NH3 adsorbed on Ru(0001) precovered with 1.3 chd per nm², 1.59 nm² cell, chd: 1,3-cyclohexadiene by rev-vdW-DF2 (remark: this method missed its lab check on clean surfaces; the search may have missed a lower arrangement of the layer; the clean surface's cell may differ in width) -> change in adsorption energy from the clean surface (positive if weaker) 0.19 eV
MoCl4 on C2H5-precovered Mo(110) (3.6 C2H5/nm²), simulation cell of 1.12 nm² in the surface plane by rev-vdW-DF2 (remark: this method missed its lab check on clean surfaces; it may split as it lands; an adsorbed state may be short-lived) -> change in adsorption energy from the clean surface (positive if weaker) 1.08 eV
Rh(CH3C(O)CHC(CH2)O)(acac)2 adsorbed on Rh(111) precovered with 15.9 Si per nm², 1.57 nm² cell, acac: acetylacetonate by r²SCAN+rVV10//rev-vdW-DF2 (remark: the same calculation in rev-vdW-DF2 missed its lab check on clean surfaces; the slab's lower magnetic state isn't used; it binds differently on the clean surface) -> change in adsorption energy from the clean surface (positive if weaker) 1.05 eV
MoOCl4 adsorbed on (112)-oriented, Si-terminated tetragonal MoSi2 after prior adsorption of 12.1 O atoms/nm², simulation cell of 1.24 nm² in the surface plane by r²SCAN+rVV10//rev-vdW-DF2 (remark: the same calculation in rev-vdW-DF2 missed its lab check on clean surfaces; the surface itself rearranges; an adsorbed state may be short-lived; it may split as it lands; the layer has a lower arrangement that the search missed; may include a further rebuilding of the surface; it binds differently on the clean surface) -> change in adsorption energy from the clean surface (positive if weaker) 0.90 eV
NiCp adsorbed on Al/Ni-terminated NiAl(110) precovered with 0.6 Ni(Cp) per nm², simulation cell of 1.64 nm² in the surface plane by optB88-vdW//rev-vdW-DF2 (remark: the same calculation in rev-vdW-DF2 missed its lab check on clean surfaces; the clean surface's cell may differ in width) -> change in adsorption energy from the clean surface (positive if weaker) 0.05 eV